DFT results

Formula & Symmetry & Case & Method & Remark & Result \\
\hline
CsCl-type BiTh & - & - & r²SCAN+SOC & - & formation energy per atom -0.62 eV per atom \\
AgCuNi$_{12}$Zn$_{2}$ & Cmmm & -2.25% (001) biaxial strain & GGA-PBEsol & - & distance from Ni to its farthest first-shell neighbor 2.627 Å; strain along the (001) plane normal 2.258 % \\
tetragonal CoBaS$_{2}$ & - & - & MS-PBEl & - & computed band gap 0.00 eV \\
HfCdF$_{6}$ & P$\bar{3}$ & - & WC & doubtful: it includes the strain energy of another functional's geometry & formation energy per atom -3.04 eV per atom \\
Xe & P6$_{3}$/mmc & - & r²SCAN+rVV10 & - & mean atomic volume 57.3 A^3/atom \\
GaAlCoLa & Cmc2$_{1}$ & - & r2SCAN meta-GGA & - & formation energy per atom -0.47 eV per atom \\
Na2SeS & P63mc & - & GW (G0W0@r²SCAN) & - & computed band gap 2.76 eV \\
ZrTeFI & R3m & on the lattice of ZrTeHI & HSE06+D3(BJ) & - & computed band gap 0.52 eV \\
Sc3SiS2 & Immm & +1% biaxial strain in the (001) plane, other dimensions held & PET-OMat-S (machine-learned potential) & - & E(ε) − E(0) 2.513 meV per atom; half-trace of the in-plane stress tensor (compression negative) 2.080 GPa \\
Ni$_{5}$Co$_{7}$ & Pmm2 & +3% uniaxial strain parallel to [001] & r2SCAN meta-GGA & - & net spin moment 1.34 μ_B/atom \\
TaMn2P2 & I4/mmm & on the lattice of ZrMn2P2 & BLYP & - & density of electronic states g(E) within roughly 0.2 eV on either side of the Fermi level 1.061 states/eV per atom \\
SiO$_{2}$ & I4$_{1}$/amd & - & r²SCAN+SOC & doubtful & hole effective mass (harmonic mean over directions) 2.453 m0 \\
Mg$_{4}$HgSe$_{2}$Te$_{3}$ & R3m & -0.8% uniaxial strain parallel to [11$\bar{2}$0] & MACE-MPA-0+D3(BJ) (machine-learned potential) & - & E(ε) − E(0) 0.238 meV per atom; σ (uniaxial, tension positive) -0.311 GPa \\
Co$_{3}$P & I$\bar{4}$ & - & GGA-PBEsol & - & mean atomic volume 10.3 A^3/atom \\
MoMnSc$_{2}$O$_{6}$ & R3 & - & BEEF-vdW & - & density of electronic states g(E) within roughly 0.2 eV on either side of the Fermi level 0.387 states/eV per atom; electron spin polarization in an energy window around E$_{F}$ 99.99 %; largest atomic spin magnetic moment 4.313 μB \\
HfSn2S2Se4 & Cm & - & HSE06+D3 & - & a-axis lattice constant 14.34 Å; b 3.735 Å; length of lattice vector c 8.959 Å; volumetric mass density 5.744 g/cm3; average nearest-neighbour interatomic distance 2.617 Å; lattice parameter β (conventional cell) 106.4 degrees \\
Al$_{7}$Cu$_{2}$Nb$_{2}$Ta & Cm & - & r2SCAN meta-GGA & - & density of electronic states g(E) within roughly 0.4 eV on either side of the Fermi level 0.506 states/eV per atom \\
DyHO$_{2}$ & P2$_{1}$/m & - & HSE06 hybrid DFT & doubtful & computed band gap 5.11 eV \\
AlCuLuBaO$_{5}$ & P4mm & - & MACE-MPA-0 (machine-learned potential) & - & elastic stiffness constant C$_{44}$ 44.65 GPa; isotropic Poisson ratio (VRH) 0.258; polycrystalline longitudinal sound velocity 5.215 km/s; polycrystalline transverse sound velocity 2.980 km/s; Debye temperature Θ$_{D}$ from the average sound velocity 421.7 K \\
TiSnSSe$_{3}$ & Pm & - & r²SCAN+rVV10 & - & a-axis lattice constant 6.065 Å; b 3.633 Å; length of lattice vector c 6.496 Å; volumetric mass density 5.053 g/cm3; average nearest-neighbour interatomic distance 2.551 Å; lattice parameter β (conventional cell) 90.98 degrees \\
NiCr$_{5}$Te$_{8}$ & P2/m & -1.5% (001) biaxial strain & GGA-PBEsol & - & a-axis lattice constant 6.643 Å; b 3.833 Å; length of lattice vector c 11.93 Å; volumetric mass density 7.325 g/cm3; average nearest-neighbour interatomic distance 2.652 Å; shortest Ni–neighbor distance in the first coordination shell 2.628 Å \\
CuPt$_{6}$Zr & P4/mmm & - & EAM (force field) & - & lowest ω$_{opt}$(Γ) (< 0 if imaginary) 64.54 1/cm \\
BeHgZn3Se5 & C2 & C2 order with 50% unlike pairs & HSE06 hybrid DFT & - & volumetric mass density 5.800 g/cm3; average nearest-neighbour interatomic distance 2.429 Å; a-axis lattice constant 5.651 Å; b 28.72 Å; length of lattice vector c 5.649 Å; lattice parameter β (conventional cell) 90.00 degrees \\
Pd$_{3}$MnZr$_{4}$ & P4/mmm & - & r2SCAN meta-GGA & - & bulk modulus B$_{0}$ 150 GPa \\